DFT results

the reaction of adsorbed cyclo[C(O)CCHCHCHCHCHCH] with adsorbed O to adsorbed cyclo[C(O)CCCHCHCHCHCH] and OH on Cu(111) was studied in rev-vdW-DF2 (remark: not checked against measurements), where its surface reaction energy ΔE, each adsorbate in its own cell equals 0.10 eV.

Within optB88-vdW//rev-vdW-DF2, the dissociation of adsorbed CH<sub>2</sub>CHCHCO into adsorbed CHCHCHCO and H on Ru(0001) (remark: not checked against measurements) is found to have a surface reaction energy ΔE, each adsorbate in its own cell of -0.22 eV.

Within r²SCAN+rVV10, the ligand transfer F* + HCOOH → HCOO* + HF, which hands HCOO to a top Al atom (originally bonded to 3 O and 3 F) on fluorinated α-Al2O3(0001), with 15.3 F per nm² (1.37 nm² cell) (remark: not checked against measurements; the ligand ends on another atom) is found to have an energy of reaction between the separated reactants and the separated products of 0.69 eV.

Within ωB97M-V//r²SCAN+rVV10, the etch step *HfF5 + *O + HF(g) + HF(g) → *HfF5-F + *O-H + HF(g) (HF splitting its H-F bond over HfF5 and O, with a second HF as the proton's relay) on surface-fluorinated monoclinic HfO<sub>2</sub>(-111) (F coverage: 18.3 atoms/nm²) (in-plane supercell area: 1.31 nm2) (remark: not checked against measurements; other bonds change too; the product isn't quite the equation's; the surface is metastable, as it has a lower form) is found to have an energy of reaction between the separated reactants and the separated products of 0.13 eV, an energy of the adsorbed products relative to the separated reactants, before desorption of -0.35 eV and a desorption energy of the volatile product of 0.48 eV.

Within rev-vdW-DF2, CH<sub>2</sub>NH<sub>2</sub>(a) → CH<sub>2</sub>NH(a) + H(a) on the Al-terminated (100) face of RuAl (remark: not checked against measurements) is found to have a surface reaction energy ΔE, each adsorbate in its own cell of 0.32 eV.

Within optB88-vdW//rev-vdW-DF2, the dissociation of adsorbed SiHF into adsorbed SiF and H on Rh(111) (remark: not checked against measurements) is found to have a surface reaction energy ΔE, each adsorbate in its own cell of -0.82 eV.

Within r²SCAN+rVV10//rev-vdW-DF2, the reaction CH2C(CH)CH2* → CH2C(C)CH2* + H* on N-terminated ε-TaN(10-11) (remark: not checked against measurements) is found to have a surface reaction energy ΔE, each adsorbate in its own cell of -0.23 eV.

Within RPBE//r²SCAN+rVV10, the reaction Ru(dmbd)(CO)3 → Ru(dmbd)(CO)2* + CO* (Ru(dmbd)(CO)3 = tricarbonyl(2,3-dimethylbutadiene)ruthenium) on bare Mo(110) (1.12 nm² cell) (remark: not checked against measurements) is found to have a ΔE, separated reactants → adsorbed products, annealed surface of -2.37 eV.

NH* + O* → OH* + N* on the Si-terminated IrSi(011) surface (b < a < c) was studied in optB88-vdW//rev-vdW-DF2 (remark: not checked against measurements), where its surface reaction energy ΔE, each adsorbate in its own cell equals -0.42 eV.

The reaction H* + H* → H2(g) (recombinative desorption) at neighbouring atoms of two dimers in one row (Ge-H and Ge-H) on otherwise clean Si(001)-2×1, with its top three layers of Ge (2.36 nm² simulation cell) was studied in rev-vdW-DF2//r²SCAN+rVV10 (remark: not checked against measurements; a state with two lone dangling bonds may have a lower, spin-polarized form), where its ΔE to the non-interacting products (reaction energy) equals 0.58 eV and its energy of reaction to the adsorbed products (desorption not included) equals 0.74 eV.

Within r²SCAN+rVV10//rev-vdW-DF2, the reaction CH<sub>3</sub>C(C)CH<sub>3</sub>* + O* → CH<sub>3</sub>C(C)CH<sub>2</sub>* + OH* on the W(110) surface (remark: not checked against measurements) is found to have a surface reaction energy ΔE, each adsorbate in its own cell of 0.53 eV.

The reaction N-H* + Ru(tmm)(CO)3 → N-Ru(CO)3(tmm·H)* (Ru(tmm)(CO)3 = tricarbonyl(trimethylenemethane)ruthenium) at a full inhibitor layer of benzoic acid (bound by PhCOOH + NH2* → C7H5O2* + NH3; 4.3 per nm²), less one molecule per cell, on amorphous Si<sub>3</sub>N<sub>4</sub> with surface densities of 4.3 NH<sub>2</sub> and 4.3 NH per nm² (1.16 nm² periodic slab model) was studied in ωB97M-V//r²SCAN+rVV10 (remark: not checked against measurements; its edge-sharing tetrahedra may be unusually reactive; one patch of a glass that a learned potential made; the slab has a lower form), where its E(adsorbed products) − E(separated reactants) equals 1.35 eV.

Within rev-vdW-DF2//r²SCAN+rVV10, the reaction C6H4N3* + H2O → benzotriazole + OH* at a full inhibitor layer of benzotriazole (bound by benzotriazole + OH* → C6H4N3* + H2O; 2.1 per nm²) on amorphous SiO<sub>2</sub> film surface with an areal OH density of 4.1/nm² (1.45 nm² periodic slab model) (remark: r2SCAN+rVV10 missed its lab check on layers' densities and losses; one patch of a glass that a learned potential made; the slab has a lower form) is found to have an E(adsorbed products) − E(separated reactants) of -0.92 eV, an E(separated products) − E(separated reactants) of -0.22 eV and an E<sub>des</sub> of the gaseous product of 0.70 eV.

the reaction Al(CH2CHCH2)(CH3)2* → Al(CH2CHCH2)(CH3)* + CH3* on Al/Ni-terminated NiAl(110) was studied in r²SCAN+rVV10//rev-vdW-DF2 (remark: this method puts whole depositions too far uphill), where its surface reaction energy ΔE, each adsorbate in its own cell equals 0.07 eV.

Within rev-vdW-DF2, the dissociation of adsorbed CHCHCHCCHCHO into adsorbed CHCHCHCCHCO and H on Ir(111) (remark: not checked against measurements) is found to have a surface reaction energy ΔE, each adsorbate in its own cell of -0.49 eV.

Within rev-vdW-DF2, the reaction Ti(cyclo[CCHCHCHCHCH])* → Ti* + cyclo[CCHCHCHCHCH]* on Al-terminated γ-TiAl(110) (remark: this method puts whole depositions too far uphill) is found to have a surface reaction energy ΔE, each adsorbate in its own cell of 1.77 eV.

the reaction cyclo[CH(O)CHCHCHCH]* → (Cp)* + O* on Ni(111) was studied in rev-vdW-DF2 (remark: not checked against measurements), where its surface reaction energy ΔE, each adsorbate in its own cell equals -1.08 eV.

The reaction [C2H3O2]* + MoO2Cl2 → Cl* + [C2H3O2]MoO2Cl* at a full inhibitor layer of acetic acid (bound by AcOH + OH* → C2H3O2* + H2O; 3.9 per nm²), less one molecule per cell, on amorphous Ta2O5 with 4.7 OH per nm² (1.27 nm² cell) was studied in rev-vdW-DF2//r²SCAN+rVV10 (remark: not checked against measurements; in the adsorbed product the ligand only bridges to the surface; one patch of a glass that a learned potential made; the slab has a lower form), where its E(adsorbed products) − E(separated reactants) equals -0.99 eV.

The reaction Si-O + NH3 → Si-NH2 + H-O of one molecule with one Si-O bond in porous organosilica glass (SiCOH) with Me/Si = 2/3 (simulation cell: Si<sub>27</sub>C<sub>18</sub>O<sub>45</sub>H<sub>54</sub>) (single typical site: bond length 1.63 Å, Si under attack with 4 O neighbors, departing O with 2 Si neighbors and a bond angle of 137°) was studied in PBE0-D3(BJ) on r²SCAN+rVV10 geometries (remark: the same calculation in r2SCAN+rVV10 missed its lab check on reaction energies; the glass is a bond-switching model), where its Δ<sub>r</sub>E relative to the infinitely separated molecule and glass, negative if exoergic equals 0.49 eV.

the elementary step *Al(acac)Cl → *Al(acac) + *Cl on the Al/Co termination of CoAl(110) (acac: acetylacetonate) was studied in RPBE//rev-vdW-DF2 (remark: this method puts whole depositions too far uphill; the program warned about an electronic state), where its surface reaction energy ΔE, each adsorbate in its own cell equals -0.71 eV.

CH<sub>3</sub>CHCHC(ads) → CH<sub>2</sub>CHCHC(ads) + H(ads) on TiSi(210) (Si termination, b < c < a setting) was studied in rev-vdW-DF2 (remark: not checked against measurements), where its surface reaction energy ΔE, each adsorbate in its own cell equals 0.39 eV.

the dissociation of adsorbed CH<sub>2</sub>NH into adsorbed CHNH and H on the N/Ti-terminated TiN(100) surface was studied in r²SCAN+rVV10//rev-vdW-DF2 (remark: not checked against measurements), where its surface reaction energy ΔE, each adsorbate in its own cell equals 0.48 eV.

the reaction HBr* → Br* + H* on Si-terminated ZrSi2(021) (axes c < a < b) was studied in optB88-vdW//rev-vdW-DF2 (remark: not checked against measurements), where its surface reaction energy ΔE, each adsorbate in its own cell equals -2.01 eV.

Within r²SCAN+rVV10//rev-vdW-DF2, the reaction iPr-amd* → CH3CH(CH2)NC(CH3)NCH(CH3)CH3* + H* on Co(0001) (iPr-amd: N,N'-diisopropylacetamidinate) (remark: not checked against measurements) is found to have a surface reaction energy ΔE, each adsorbate in its own cell of -0.29 eV.

Within RPBE//r²SCAN+rVV10, the reaction Zn (adatom) + In (top layer) → Zn (top layer) + In (adatom) (an adatom's exchange into the top layer) on bare InN(11-20) (1.40 nm² simulation cell) (remark: not checked against measurements) is found to have a reaction energy, E(products) − E(reactants) of -0.45 eV.

Within RPBE//rev-vdW-DF2, the reaction SiH3Cl* → SiH3* + Cl* on Si-terminated C54-TiSi2(111) precovered with 10.3 Cl per nm² (periodic surface cell of 1.36 square nanometres) (remark: not checked against measurements; the surface itself rearranges; the layer rearranges into a lower form than its reference; the layer has a lower arrangement that the search missed; may include a further rebuilding of the surface) is found to have a surface reaction energy ΔE, each adsorbate in its own cell of 1.63 eV.

the reaction Si3H8* + F* → SiH3SiH2SiH2* + HF* on Si-terminated Mo3Si(110) was studied in r²SCAN+rVV10//rev-vdW-DF2 (remark: not checked against measurements; an adsorbate has partly split), where its surface reaction energy ΔE, each adsorbate in its own cell equals 0.94 eV.

Within r²SCAN+rVV10//rev-vdW-DF2, the elementary step SiI<sub>2</sub>N(C(CH<sub>3</sub>)(NCH<sub>3</sub>))(CH<sub>3</sub>)* → I* + SiIN(C(CH<sub>3</sub>)(NCH<sub>3</sub>))(CH<sub>3</sub>)* over Si-terminated RhSi(011) (structure type MnP, b < a < c setting) (remark: not checked against measurements) is found to have a surface reaction energy ΔE, each adsorbate in its own cell of -0.70 eV.

Within r²SCAN+rVV10//rev-vdW-DF2, the reaction Mo(NH2)Br* → Mo(NH2)* + Br* on Mo/N-terminated β-Mo2N(001) (remark: this method puts whole depositions too far uphill; the program warned about an electronic state) is found to have a surface reaction energy ΔE, each adsorbate in its own cell of 0.43 eV.

Within r²SCAN on r²SCAN+rVV10 geometries, the reaction Si-O + H2O → Si-OH + H-O of one molecule with one Si-O bond in amorphous Y2Si2O7 (at one 1.57 Å bond picked for a low transition state, with the attacked Si bonded to 4 O, and the leaving O to 1 Si and 1 Y at an angle of 139° to the bond) (remark: the same calculation in r2SCAN+rVV10 missed its lab check on reaction energies; a learned potential made the glass; other bonds change too; the search is unsure in glasses with a metal; the attacked bond doesn't fully break; includes a lasting rearrangement of the glass) is found to have a Δ<sub>r</sub>E relative to the infinitely separated molecule and glass, negative if exoergic of -0.18 eV.

Within rev-vdW-DF2//r²SCAN+rVV10, the etch step *PtBr + *Br → PtBr2(g) (the Pt is an adatom, and takes Br from the terrace) on (111) surface of platinum carrying 0.9 Br per nm² on the terrace (in-plane supercell area: 1.07 nm2) (remark: not checked against measurements; its electronic state is in doubt) is found to have a ΔE<sub>rxn</sub> before desorption of the products of -0.20 eV.

the decomposition of adsorbed SiIN(C(CH<sub>3</sub>)(NCH<sub>3</sub>))(CH<sub>3</sub>) to adsorbed SiN(C(CH<sub>3</sub>)(NCH<sub>3</sub>))(CH<sub>3</sub>) and adsorbed I over the Ni/Si-terminated (111) surface of NiSi was studied in rev-vdW-DF2 (remark: not checked against measurements), where its surface reaction energy ΔE, each adsorbate in its own cell equals -0.91 eV.